| Formula | Theory | Remark | E_th (thermochemical, 0 K) [eV] |
|---|---|---|---|
| MoCl₂⁻ + H dissociation channel of electron attachment to an isolated MoHCl₂ molecule | r2SCAN-D4//ωB97X-D3(BJ) | not checked against measurements | 0.15 |
| gas-phase electron-impact dissociative ionization e + InF₂Br → InFBr⁺ + F + 2e | PBE0-D3(BJ)//ωB97X-D3(BJ) | not checked against measurements | 12.59 |
| EI fragmentation BCl(NH₃) + e⁻ → [NH₃]⁺ + BCl + 2e⁻ (gas phase) | CCSD(T)//ωB97X-D3(BJ) | not checked against measurements | 10.29 |
| the gas-phase dissociative ionization e⁻ + SeF5 → SeF4⁺ + F + 2 e⁻ | PBE0-D3(BJ)//ωB97X-D3(BJ) | not checked against measurements | 13.55 |
| the gas-phase dissociative electron attachment e⁻ + AlMe(NHtBu) → Al(NHtBu) + CH3⁻ | PBE0-D3(BJ)//ωB97X-D3(BJ) | not checked against measurements | 1.84 |
| the gas-phase ion-pair formation e⁻ + CFClI → CFI⁺ + Cl⁻ + e⁻ | ωB97M-V//ωB97X-D3(BJ) | not checked against measurements | 8.46 |
| SnClI + I⁺ + 2e⁻ channel in the electron ionization of gas-phase SnClI₂ | ωB97M-V//ωB97X-D3(BJ) | not checked against measurements | 11.16 |
| Cu(CO) + Cl⁺ + 2e⁻ channel in the electron ionization of gas-phase CuCl(CO) | CCSD(T)//ωB97X-D3(BJ) | not checked against measurements | 18.11 |